Calculated properties

bare Mo(110), ordered monolayer of the phosphonic acid C12H11O3P (R-PO(OH)2 → RPO3H* + ½ H2, R = biphenyl-4-yl), 3.58 molecules per nm², 1 per cell / BEEF-vdW on rev-vdW-DF2 geometries (remark: not checked against measurements) / monolayer formation energy per molecule from the uncoated substrate and the vapor (negative values favorable) -2.72 eV / surface work function prior to functionalisation 4.79 eV
α-Si3N4 (space group P31c), interstitial Mn, with the pure elements as reservoirs / HSE06 (remark: a lower state may be missing; a hybrid suits this metal reservoir poorly; not checked against measurements) / E$_{f}$(q = -4, E$_{F}$ = E$_{VBM}$) 25.65 eV